Simulation summary

| crystal | space group | theory | result | experiment |
|---|---|---|---|---|
| NaLiNb2O6 | R3, No. 146 | r2SCAN+rVV10 | density 4.59 g/cm3; ΔE vs. competing phases 18 meV atom⁻¹; cohesive energy Ec 6.13 eV per atom | - |
| BaAg | Pnma, No. 62 | r²SCAN | density 5.63 g/cm3; ΔE vs. competing phases -21 meV atom⁻¹; cohesive energy Ec 2.72 eV per atom; Fermi-level density of states 0.66 per eV per atom | density 5.68 g/cm³ (FeB type, X-ray diffraction) |
| MgGa2Bi2Se | P63/mmc, No. 194 | rev-vdW-DF2 | density 6.05 g/cm3; ΔE vs. competing phases 184 meV atom⁻¹; Fermi-level density of states 0.25 per eV per atom | - |
| Cs2PbSe2 | Pm, No. 6 | r²SCAN | density 4.80 g/cm3; ΔE vs. competing phases 58 meV atom⁻¹; cohesive energy Ec 2.86 eV per atom | - |
| RbBeNbO4 | P21, No. 4 | r²SCAN | density 3.89 g/cm3; ΔE vs. competing phases 62 meV atom⁻¹; cohesive energy Ec 5.93 eV per atom | - |
| alpha-Mg3Bi2 | P-3m1 | r²SCAN | density 5.84 g/cm3; ΔE vs. competing phases 7 meV atom⁻¹; cohesive energy Ec 2.26 eV per atom | density 5.95 g/cm³ |
| TaMoSe4 | P-6m2, No. 187 | optB86b-vdW | density 7.70 g/cm3; ΔE vs. competing phases 18 meV atom⁻¹; Fermi-level density of states 0.50 per eV per atom | - |
| Lu2SnC | P63/mmc, No. 194 | PBEsol | density 10.00 g/cm3; Fermi-level density of states 0.43 per eV per atom | - |
| SbAsO4 | I41, No. 80 | r²SCAN | density 5.57 g/cm3; cohesive energy Ec 4.09 eV per atom | - |
| Cs2KVF6 | Fm-3m | r2SCAN+rVV10 | density 4.33 g/cm3; ΔE vs. competing phases -52 meV atom⁻¹; cohesive energy Ec 4.55 eV per atom | density 4.2 g/cm³ (elpasolite, powder) |
| Ti3SnB4 | P-6m2 | r²SCAN | density 5.69 g/cm3; ΔE vs. competing phases 11 meV atom⁻¹; cohesive energy Ec 6.18 eV per atom; Fermi-level density of states 0.27 per eV per atom | - |
| Li2PdP | F-43m, No. 216 | r²SCAN | density 5.00 g/cm3; ΔE vs. competing phases 55 meV atom⁻¹; cohesive energy Ec 3.34 eV per atom; Fermi-level density of states 0.34 per eV per atom | - |
| Li3CrO3F | Pmmm, No. 47 | r2SCAN+U | density 3.62 g/cm3; ΔE vs. competing phases 53 meV atom⁻¹; Fermi-level density of states 0.22 per eV per atom | - |
| SrNiSn4 | Cmcm, No. 63 | r²SCAN | density 6.99 g/cm3; ΔE vs. competing phases 61 meV atom⁻¹; cohesive energy Ec 3.55 eV per atom; Fermi-level density of states 0.49 per eV per atom | - |
| MgMn2N2 | C2/m, No. 12 | r²SCAN | density 5.14 g/cm3; ΔE vs. competing phases -6 meV atom⁻¹; cohesive energy Ec 4.25 eV per atom; Fermi-level density of states 0.23 per eV per atom | - |
| L-antimony(III) oxyfluoride | - | r2SCAN+D4 | density 5.30 g/cm3 | - |